DFT results

| Formula | Space group | Method | Cell volume per atom [A^3/atom] |
|---|---|---|---|
| orthorhombic MgBe₃Te₂Se₂ | Pmn2₁ | r2SCAN | 22.1 |
| monoclinic Co₄GeP₃ | Pm | r2SCAN | 11.6 |
| monoclinic La₂Tm₃Ru₂ | C2/c | r2SCAN | 26.4 |
| tetragonal PdTi₉O₂₀ | I-4 | r2SCAN+U | 11.5 |